## monoclinic C$_{12}$H$_{13}$BrO$_{2}$ [C2, No. 5]
HSE results
calculated E$_{gap}$: 5.05 eV

## monoclinic Np$_{2}$TlCs$_{3}$Se$_{6}$ [C2/m, No. 12]
r²SCAN+rVV10 results
E$_{f}$: -1.47 eV per atom

## monoclinic NpCs$_{2}$O$_{2}$F$_{4}$ [C2/m, No. 12]
r²SCAN+U results
principal EFG component V$_{zz}$ at the Cs site: -2.00 ×10²¹ V/m²
electric field gradient asymmetry η at the cesium nucleus: 0.70
magnitude of C$_{Q}$(Cs): 0.166 MHz
highest Cs NQR frequency: 0.034 MHz
principal EFG component V$_{zz}$ at the O site: 3.18 ×10²¹ V/m²
electric field gradient asymmetry η at the oxygen nucleus: 0.02

## orthorhombic RhTiGe [Ima2, No. 46]
r²SCAN results
ρλ product along the least favorable axis: 51.9 ×10⁻¹⁶ Ω m²
spin polarisation of the current: 17 %

## ZrCuAgZn [F-43m]
r²SCAN results
occupation n_3d per Zn atom: 9.9
occupied Zn 3d band center relative to the Fermi level: -7.55 eV

## monoclinic Mo$_{2}$ZrScC$_{3}$ [Cm, No. 8]
r²SCAN results
volume-specific absorption cross-section σ$_{abs}$/V of a small sphere in H₂O (400–700 nm): 14 μm²/μm³
volume-specific absorption cross-section σ$_{abs}$/V of a small sphere in H₂O (700–1350 nm): 5.6 μm²/μm³

## tetragonal Al$_{2}$Ag$_{2}$Y [P4/nmm, No. 129]
r²SCAN results
principal EFG component V$_{zz}$ at the Y site: 3.54 ×10²¹ V/m²
electric field gradient asymmetry η at the yttrium nucleus: 0.00

## trigonal InGdRb$_{2}$O$_{4}$ [P$\bar{3}$m1, No. 164]
r²SCAN shifted to the HSE06 gap results
refractive index perpendicular to the c axis at 589 nm: 1.96
refractive index n$_{c}$ at 589 nm: 1.88